Simulation summary

(01-15) rhombohedral Mg3Ag4In surface (R-3m) by DFT-r2SCAN => specific surface energy 0.93 J/m2
(114) scheelite CaWO4 surface by r²SCAN+U => specific surface energy 0.69 J/m2
ZrNb5C4 (C2/m), (001) surface by DFT (LDA) => specific surface energy 3.01 J/m2
Cu3Pd13S7 (R3m), (40-41) surface by RPBE => specific surface energy 0.67 J/m2
(010) monoclinic Sr5La6Nb4O24 surface (C2/c) by DFT-r2SCAN => specific surface energy 1.59 J/m2
(001) triclinic Mn2Al13 surface (P-1) by DFT-r2SCAN (remark: perhaps lowered by a distortion) => specific surface energy 1.05 J/m2
(10-10) trigonal Ta3Fe8Ga surface (P3m1) by DFT-r2SCAN => specific surface energy 2.56 J/m2
RbTmBr4 (C2/c), (100) surface by r²SCAN+rVV10 => specific surface energy 0.10 J/m2
(213) tetragonal Zn8GaSi7Sb16 surface (I-4) by DFT-r2SCAN => specific surface energy 0.67 J/m2
(211) tetragonal Y3Pt5Cu2 surface (P4/mbm) by DFT-r2SCAN => specific surface energy 1.55 J/m2
(101) orthorhombic LiSr3Pd surface (Pnma) by DFT-r2SCAN => specific surface energy 0.35 J/m2
(102) zeta-Fe2N-type W2C surface by DFT-PBEsol => specific surface energy 3.00 J/m2
(01-12) trigonal Cs3Bi2I6Cl3 surface (P-3m1) by r²SCAN+rVV10 => specific surface energy 0.19 J/m2
(101) triclinic CuAu2AsO4 surface (P1) by DFT-r2SCAN => specific surface energy 0.39 J/m2
(110) tetragonal ZrTe4 surface (P4/mcc) by DFT-r2SCAN => specific surface energy 0.12 J/m2
(110) cubic Nb4Ni2C surface (Fd-3m), no spin by DFT-r2SCAN => specific surface energy 2.88 J/m2
(30-1) monoclinic Lu11HfSb3SiO28 surface (C2/m) by DFT-r2SCAN => specific surface energy 1.12 J/m2
Zr6NiSn2 (P-62m), (11-21) surface, no spin by DFT-r2SCAN => specific surface energy 1.66 J/m2
NaInSn2 (P212121), (102) surface by DFT-r2SCAN => specific surface energy 0.54 J/m2
(110) orthorhombic AgInSeS surface (I212121) by DFT-r2SCAN => specific surface energy 0.40 J/m2
(20-1) monoclinic Cu8Mg4Ge4NTe15 surface (Cm) by DFT-r2SCAN => specific surface energy 0.38 J/m2
(12-32) rhombohedral CaTi11B24 surface (R-3m) by DFT-r2SCAN => specific surface energy 3.17 J/m2
(120) orthorhombic MgGa2SiN4 surface (Pmn21) by DFT-r2SCAN => specific surface energy 1.94 J/m2
(10-10) Cr2GaC MAX phase surface (P63/mmc) by DFT-PBEsol => specific surface energy 2.00 J/m2